Simulation summary

| Crystal | Space group | Case | Functional | Result |
|---|---|---|---|---|
| (100) orthorhombic GaNbSi surface | Fdd2 | - | r²SCAN | work function Φ 3.96 eV |
| rhombohedral Mo₅P₄Te₂ | R3m | - | r²SCAN+D4 | calculated band-gap energy 0.00 eV |
| orthorhombic ZrIBr | Pnnm | temperature: 300 | derived from AMSET without the carriers' screening of phonons (r²SCAN's bands fitted to HSE06's, with spin-orbit coupling), and from the phonons' Boltzmann equation (r²SCAN+rVV10) | dimensionless figure of merit at 900 K, optimized over hole concentration, with the phonon thermal conductivity scaled from 300 K 1.14 |
| tetragonal Cu₂RhHf | I4/mmm | - | derived from Eliashberg theory (on r²SCAN's linear response, with PBEsol's spin-orbit correction) | Bc(0 K) 0 mT |
| cubic IrTe₂ | Pa3̄ | - | r²SCAN+rVV10 | magnetic moment per atom 0.00 μB per atom |
| rhombohedral Nd₂Ca₂O₃N | R3̄m | - | r²SCAN | K0 127 GPa |
| (221) tetragonal Pt₂NiTi surface | P4/mmm | NM calculation | r²SCAN | γ_surf 2.32 J m⁻² |
| tetragonal Mn₅SiB₂ | I4/mcm | - | r²SCAN | modulus of rigidity 135 GPa; modulus of elasticity 318 GPa |
| orthorhombic SnSe | Pnma | carriers: electrons | HSE | effective mass m* of electrons along the axis of smallest mass from the HSE06 hybrid functional 0.12 m0; HSE06 conduction-band effective mass in the heavy-mass direction 0.20 m0; assured conduction-band density of states effective mass at the HSE06 level 0.26 m0; HSE06 Fermi surface complexity factor for electrons 2.2; assured electron complexity factor (HSE06) 2.2; HSE06 minimum direct CB1–CB2 splitting near the CBM 0.00 eV |
| Li2Mg2S3 | R-3m | - | r²SCAN+rVV10 | K0 65 GPa |
| FeBe4B | R3m | - | LDA | E_form -0.18 eV/atom |
| (11̄0) triclinic RbCs₃Te₃S₃ surface | P1 | - | r²SCAN+rVV10 | γ_surf 0.26 J m⁻² |